DFT results

Calculations on the lithium yttrium selenide LiYSe2 in R3m with DD-r2SCANH with spin-orbit coupling yield a computed bandgap energy of 1.7 eV. Calculations on Ac2 Ge1 Te7 in Cmm2 with r2SCAN+D4 yield a computed bandgap energy of 0.0 eV.